Computed values

Within PBEsol (partly with r2SCAN force constants) + T-matrix and Boltzmann transport, P$_\text{O}$ in monoclinic HfO$_2$ [P2$_1$/c, monoclinic] (three-coordinate oxygen site with phosphorus relaxed off center, charge state -1, defect density 1 × 10^20 cm^-3, without electron-phonon scattering, orientationally averaged) (remark: the same calculation in r2SCAN missed its lab check on dopants that give free carriers; the defect's scattering is probably a little low; the host's anharmonic force constants fit less well than usual) is found to have a phononic thermal conductivity k$_{ph}$ at 200 K of 14.6 W/(m K), a phononic thermal conductivity k$_{ph}$ at 400 K of 7.87 W/(m K) and a phononic thermal conductivity k$_{ph}$ at 600 K of 5.59 W/(m K).